We ran revPBE on La2YLuO6 (space group Pm, #6) and found that its theoretical smallest direct gap is 4.228 eV. We ran DFT-LDA on LiMnVF6 (space group P4_2nm, #102) and found that its magnetic moment is 0.78 Bohr magnetons per atom.